Calculated properties

Compound & Space group & Case & Method & Remark & Result \\
\hline
α-GaN & - & substitutional Fe impurity at the Ga site neighboring a substitutional Be impurity at the Ga site, charge -1, spin 5/2, about C1 symmetry, nucleus: Ga with 4 N at 1.93 to 1.96 Å, 3.22 Å from the atom with the most spin & DD-PBE0 on HSE06 geometries & the isotropic part lacks core polarization & A_iso(⁶⁹Ga) 7.86 MHz; ⁶⁹Ga anisotropic hyperfine parameter b (A∥ = a + 2b) 0.97 MHz \\
Mo3Si & Pm-3n & Cl trapped at a vacancy of Mo, Cl next to 6 Mo and 3 Si & DFT (r2SCAN) & rough, from a coarse k-mesh & defect relaxation volume 3.2 Å^3 \\
amorphous GaZnO_x (Ga/Zn = 1/1) & - & O atom (neighbours Ga at 1.81 Å (which has 4 O), Ga at 1.84 Å (4 O), Zn at 2.16 Å (4 O)), undefected host, quenched structure no. 1, broadening width 1 eV, energies corrected to reproduce the experimental peak in ZnO & r2SCAN with half a core hole & such values missed their lab check; a learned potential made the glass & O K-edge absorption threshold (taken at a cross-section of 0.25 Mb) 532.35 eV; intensity-weighted mean energy of the O K-edge absorption (528–548 eV) 539.06 eV; X-ray absorption peak energy E_p (O K edge, 1st of 2 peaks) 537.6 eV; E_peak (O K-edge XAS, 2nd of 2 peaks) 546.8 eV \\
H-free a-SiO_xC_y with 9 at.% C (cell composition Si42C10O64) & - & reaction Si-O + HBr → Si-Br + H-O of one molecule with one Si-O bond, a single typical 1.66 Å bond between the attacked Si (bound to 3 O, 1 C) and the leaving O (bound to 2 Si, bond angle 129°) & rev-vdW-DF2 on r2SCAN+rVV10 geometries & the same calculation in r2SCAN+rVV10 missed its lab check on reaction energies; the glass is a bond-switching model; the attacked bond doesn't fully break & product-state energy with the free molecule plus empty glass as the zero of energy (negative = more stable) 1.60 eV \\
a-InGaZnO (In:Ga:Zn = 1:4:1) & - & In atom (bonded to 6 O; 3.66 Å from the defect) at an O vacancy (charge +2; the missing O was bonded to 1 In, 2 Ga and 1 Zn; nearest metals In at 2.4 Å, Ga at 2.5 Å, Zn at 2.7 Å, Ga at 2.8 Å and Zn at 3.2 Å) & HSE06 on r2SCAN geometries & such values missed their lab check, which had only other elements; a learned potential made the glass; includes a lasting rearrangement of the glass & C_Q(¹¹⁵In) -82 MHz \\
GaAl3P4 & P-43m & substitutional As impurity at the Ga site, alloy with ordered site occupancies & DD-RSH-CAM & - & minimum As–P interatomic distance in charge state +2 2.34 angstrom; displacement of As from the lattice site in charge state +2 0.01 angstrom; minimum As–P interatomic distance in charge state 0 2.48 angstrom; displacement of As from the lattice site in charge state 0 0.01 angstrom \\
bare Ru(0001) & - & one impact of a neutral 75 eV Ar atom, incident along the normal, aimed at a point 0.1 Å from the highest Ru atom, on a line that passes 0.10 Å from Ru at the top and 1.48 Å from Ru 2.0 Å below the top, slab at 0 K & r2SCAN molecular dynamics & not checked against measurements; not converged with the k-mesh; one trajectory, not a mean & post-relaxation number of broken bonds between the remaining slab atoms 16; number of bonds created between the surviving slab atoms after relaxation 10 \\
H/Ge(111) at a coverage of one H on every top-layer Ge atom & - & etch step (*Ge)SiH3 → *GeH + SiH2(g) (SiH2 leaving), 1.25 nm² surface cell & rev-vdW-DF2//r2SCAN+rVV10 & r2SCAN+rVV10 missed its lab check on barriers; a lower path may exist; no saddle was found & ΔE‡ 2.91 eV \\
aqueous conversion of [Zr(C6H5O)(OH)(H2O)6]²⁺ (dodecahedral, singlet, ligand bound by 1 phenolic O) to [Zr(C6H5O)(OH)(H2O)5]²⁺ (pentagonal bipyramidal, singlet, ligand bound by 1 phenolic O) & - & balanced by liquid water; ligand, in any protonation state: phenolate & LC-ωPBE-D3(BJ)/SMD//B3LYP-D4 with no outer waters & not checked against measurements & standard Gibbs energy difference (products − reactants) at 25 °C 6.6 kJ/mol \\
CH3OH(a) → CH3O(a) + H(a) on the Mo(110) surface with a preadsorbed iodine density of 6.2 atoms/nm² & - & surface cell area 1.12 nm² & RPBE//rev-vdW-DF2 & not checked against measurements & ΔE_rxn (species adsorbed separately) -1.12 eV \\
Ir self-diffusion along the coincidence interface of Ir(111) with O-terminated α-quartz SiO2(0001) & - & matched at 13:4 surface cells, rotated by 13.9°, SiO2 strained by -0.4% and -0.4% & DFT (PBEsol) & the same calculation in r2SCAN missed its lab check; an idealized interface; metastable, as the host can rebuild around the defect & Q ∥ [-101] (incl. any defect formation) 2.68 eV; Q ∥ [1-21] (incl. any defect formation) 2.68 eV; change in diffusion activation energy from bulk to boundary (direction of lowest activation energy) -2.03 eV \\
one-electron aqueous reduction converting [WO2F2(OH)(H2O)]⁻ into [WOF2(OH)3]²⁻ & - & - & ωB97M-V/SMD//B3LYP-D4 with 12 explicit outer waters & the method's mean absolute error on like measurements is 0.19 V & standard half-cell reduction potential versus SHE -0.70 V \\
amorphous GaZnO_x (Ga/Zn = 1/2) & - & O atom (bonded to 2 Ga and 1 Zn at 1.80 to 1.98 Å), pristine, quenched model 3 & r2SCAN with semicore states & such values missed their lab check; a learned potential made the glass & nuclear quadrupole coupling constant C_Q of ¹⁷O 4.33 MHz \\
gas-phase oxidative-addition TS for PtCl2(CO)2 + GeH4 → PtH(GeH3)Cl2(CO)2 & - & on the singlet surface & ωB97X-D3(BJ) & - & modulus of the imaginary frequency ω‡ 184 1/cm; Hirshfeld fragment charge (first reactant) -0.07 e \\
Er-substituted SrTiO3 perovskite (2 Er replacing Ti, 1 O vacancy, 8-f.u. cell) & - & lowest-energy configuration found, zero stress, space group P1, pseudocubic axes a ≤ b ≤ c, single-domain response at 0 K and constant strain & DFT-LDA & the same calculation in r2SCAN+rVV10 missed its lab check; the field probably drives it into or near another form; the cell is polar, so this may be a frozen ferroelectric's response; omits the quantum motion that keeps real SrTiO3 non-polar & secant permittivity along b between ±1 MV/cm 132; induced polarization ΔP_b at 1 MV/cm (E ∥ b, polarity with the weaker response) 3.56 μC/cm²; stored energy density at 1 MV/cm along the b axis for the stiffer field polarity 1.70 J/cm³; b-axis polarization induced by a 1 MV/cm field of the softer polarity 19.67 μC/cm²; energy-storage density W at E = 1 MV/cm (E ∥ b, softer polarity) 10.52 J/cm³ \\
bare monoclinic HfO2(001) & - & C atom (bonded to 3 H and N; one of 8 alike) of intact adsorbed Hf(NMe2)4, coverage 0.95 per nm² & PBEsol ΔSCF on r2SCAN+rVV10 geometries & not checked against measurements; the surface is metastable, as it has a lower form; partly dissociated, with a bond stretched by over 18%; includes a rearrangement of the slab & carbon 1s core-electron binding-energy shift relative to C bonded to 3 H and N in gaseous Hf(NMe2)4, averaged over 8 such atoms -0.52 eV \\
α-cristobalite SiO2(101) with 4.9 single silanols per nm² & - & band of the rock of CH3 bonded to C (mixed with the C-O stretch of O bonded to Al and C; the 2nd highest in wavenumber of 3 such; one mode per cell) at the reacting site after the step O-SiMe3* + AlMe2(OiPr) → O-AlMe(OiPr)* + SiMe4 (earlier: SiMe3(NMe2) binds at O-H and loses NMe2 as HNMe2), 1.6 nm² cell & r2SCAN+rVV10 & not checked against measurements; the product may have lower forms & out-of-plane IR intensity per cell 4.3 km/mol \\
(110) face of bare tantalum & - & ordered monolayer of the thiol C18H38S (R-SH → RS* + ½ H2, R = octadecyl), coverage 4.35 molecules nm⁻², 1 per surface cell & optB88-vdW on rev-vdW-DF2 geometries & this kind of calculation missed its lab check; such changes were mostly too negative; noisy by about 0.05 eV & work function change upon coating -2.38 eV \\
TaSi2 & P6222 & vacancy-assisted Os migration, occupying the Ta lattice site, associated with a missing Ta atom & RPBE on r2SCAN geometries & not checked against measurements & solute–vacancy binding energy (positive = attractive) 0.37 eV \\
free-standing monolayer h-BN hosting Cd at one B site beside one missing N atom & - & - & hybrid DFT (HSE06) & such sites, shapes and spins missed their lab check & M_tot (spin only, q = +1) 1 Bohr magnetons; d_NN(Cd–N), q = +1 2.08 angstrom; net atomic charge of Cd from Bader analysis, charge state +1 0.72 e; M_tot (spin only, q = 0) 0.0 Bohr magnetons; d_NN(Cd–N), q = 0 2.02 angstrom; net atomic charge of Cd from Bader analysis, charge state 0 0.62 e \\
zircon-type ZrSiO4 & - & substitutional N impurity at the O site neighboring a substitutional La impurity at the Zr site, charge state 0, S = 1, approximately Cs symmetry & hybrid DFT (HSE06) & such values missed their lab check; the ground state is unsure; not corrected for spin contamination & axial ZFS D_SS from the spin-spin interaction alone 45452 MHz; absolute value of the rhombic ZFS parameter E (spin-spin part) 331 MHz \\
additional C atom in a-TiN & - & mean of per-cell values, not corrected for tunneling & PBEsol + harmonic transition-state theory on rescaled r2SCAN geometries and vibrations & not checked against measurements; a site's energy may be too low, if the glass itself settled; a most stable site has a host atom moved to another place, and a lower one may have been missed; leaves out a cell with no converged saddle; for H in metallic glasses such barriers are mostly above the measured ones; a learned potential made the glass; may be off by several orders of magnitude & common logarithm of the diffusion coefficient D (m² s⁻¹) at 25 °C -65.4; common logarithm of the diffusion coefficient D (m² s⁻¹) at 100 °C -53.6; common logarithm of the diffusion coefficient D (m² s⁻¹) at 400 °C -32.7 \\
GaP & F-43m & Ni interstitial at the Ga-core 90° Shockley partial dislocation, Burgers vector 1/6⟨112⟩, line along ⟨110⟩, glide plane (111), core structure: glide set, with the double-period reconstruction, one defect per 15.4 Å of line & HSE06 on r2SCAN geometries & the same calculation in r2SCAN missed its lab check in Si; includes the potential of a charged line, which depends on the cell & binding energy to the dislocation (positive = attractive) at a Fermi level 0.75 eV above the VBM 1.34 eV; binding energy to the dislocation (positive = attractive) at a Fermi level 1.72 eV above the VBM 0.53 eV \\
hydroxylated hexagonal La2O3(0001) surface at a coverage of 10.0 OH nm⁻² & - & Zr atom (in C6H18N3Zr; bonded to 3 N, and to 3 O of the surface) of the adsorbed product of the step O-H* + Zr(NMe2)4 → O-Zr(NMe2)3* + HNMe2, surface coverage 0.83 nm⁻² & PBEsol ΔSCF on r2SCAN+rVV10 geometries & not checked against measurements; one of several forms of this termination; the surface is metastable, as it has a lower form; the product may have lower forms; a little less sure, as it converged slowly; less sure for a transition metal in a compound & Zr 3d5/2 core-level shift vs. Zr bonded to 4 N in gas-phase Zr(NMe2)4 -1.33 eV \\
gaseous ZrH3(SH) & - & name: trihydrido(sulfanyl)zirconium & G0W0@ωB97X-D3(BJ)//ωB97X-D3(BJ) & not checked against measurements & binding energy of the occupied level numbered 7 from the HOMO, degenerate sets counted once 37.9 eV \\
interstitial O at the (011) twin boundary in MnP-type NiSi & - & one solute atom per 0.66 nm² & DFT (r2SCAN) & not checked against measurements & effect of solute on work of separation, per solute atom, Rice-Wang (positive = cohesion-enhancing, negative = embrittling), ground-state solute site on either fracture surface -2.40 eV; solute-induced change in work of separation, with the solute at its most stable site on either fracture surface -0.58 J/m2; free-surface segregation energy from its most stable form, which pushes one Ni off its site into an interstice, in bulk NiSi (negative if bound) (solute at its most stable site on either fracture surface) -2.88 eV \\
Si & Fd-3m & interstitial Ge at the Frank partial of interstitial type, Burgers vector 1/3⟨111⟩, line along ⟨110⟩, fault plane (111), core structure: 5/7 ring, with every atom fourfold, one defect per 15.4 Å of line & DFT (r2SCAN) & this method missed its lab check; the core shifts or is rebuilt, so it depends on the defects' spacing & segregation energy from the bulk (charge state +2) to the dislocation core (charge state 0), Fermi level at mid-gap, sign chosen so that positive means attraction 2.98 eV; dislocation binding energy of the defect with charge 0, positive if attractive 3.04 eV \\
Mo3Al & Pm-3n & Ga on Mo's site, rich limits set by the pure elements or spontaneous vacancies, ignoring other compounds & PBEsol on r2SCAN geometries & not checked against measurements & heat of solution of bulk gallium at the Mo-rich limit 1.28 eV; heat of solution of bulk gallium at the Al-rich limit 0.96 eV \\
Y on W's site in amorphous W50Si20N30 & - & mean over sites & RPBE on r2SCAN geometries & not checked against measurements; a learned potential made the glass; some hops end in hardly any well; only 2 sites gave a value; sites were chosen for an easy hop of the host's atom & barrier to jump into a neighbouring W vacancy 0.93 eV \\
amorphous InGaZnO4 with 6.9 OH per nm² & - & reaction O-H* + AlEt3 → O-AlEt2* + C2H6 (first ligand exchange), 1.16 nm² cell & transition-state theory on RPBE//r2SCAN+rVV10 & r2SCAN+rVV10 missed its lab check on barriers; one patch of a glass that a learned potential made & log10 of the first-order rate constant in s⁻¹ for barrier crossing from the adsorbed state at 100 °C 10.0; log10 of the first-order rate constant in s⁻¹ for barrier crossing from the adsorbed state at 200 °C 10.5; log10 of the first-order rate constant in s⁻¹ for barrier crossing from the adsorbed state at 300 °C 10.9; log10 of the first-order rate constant in s⁻¹ for barrier crossing from the adsorbed state at 400 °C 11.1 \\
Ti5Si3 & P63/mcm & Mg interstitial migration & optB86b-vdW on r2SCAN geometries & not checked against measurements & migration energy along [001] 0.99 eV; upper bound on the migration barrier for three-dimensional diffusion 3.55 eV; dissolution energy of Mg at the rate-limiting saddle point (reference: bulk magnesium) 3.57 eV \\
F interstitial near the SiO2/Si(001) interface (model 2) & - & d = 1.3 Å into Si from interface 1, 2-fold Si coordination for q = +1, 1-fold for q = -1 & hybrid DFT (HSE06) & one site in one model; a metastable level; includes a wider rearrangement of the stack; the defect moves or rebonds away from this site; this method missed its lab check; includes rebonding & vertical CTL (0 → +1) referenced to the Si VBM -0.08 eV; E_rel (q: 0 → +1, after the vertical transition) 0.76 eV; ΔQ between the relaxed geometries of charge states +1 and 0 13.6 amu^½ Å \\